First-principles data

- MnRh2Ge4 (space group P4/mmm): HSE06 hybrid DFT volume 15 Å³/atom